Simulation summary

## low-density amorphous InGaZnO4 (5.53 g/cm³), Ga atom (bonded to 4 O; 2.87 Å from the defect) at interstitial H (charge +1; as a hydroxyl; nearest metals In at 2.5 Å, Zn at 2.6 Å, In at 2.6 Å, Zn at 2.7 Å and Ga at 2.9 Å)
r2SCAN meta-GGA results
remark: not checked against measurements; a learned potential made the glass; includes a lasting rearrangement of the glass; without the cell's charged background, about 0.2 eV higher per unit of positive charge; with the core hole its sign may differ
Ga 1s binding energy shift in the initial-state approximation, relative to the Ga mean in the pristine film: 0.22 eV
initial-state gallium 1s core-electron binding energy minus that of the same atom without the defect: 0.20 eV